Computed values

| Crystal | Symmetry | Case | Functional | Result |
|---|---|---|---|---|
| B₃NP₂ | Imm2, #44 | uniaxial [001] strain of +3.6%, laterally clamped | r2SCAN meta-GGA | strain energy E_s 16.38 meV/atom; uniaxial stress (tension positive) 15.26 GPa |
| Li₂ClBr | I-42d, #122 | - | r2SCAN+D3(BJ)-ATM | relative permittivity ε_r (electronic contribution, averaged over directions) 2.562; n_avg (long-wavelength limit, mean over directions) 1.601; signed birefringence (n_ε − n_ω) 0.001 |
| B₄N₂PAs | Pmm2, #25 | - | DFT-LDA | calculated band gap 0.0 eV |
| InAl3Sb4 | Amm2 | - | DFT-LDA | calculated minimum direct band gap 0.782 eV |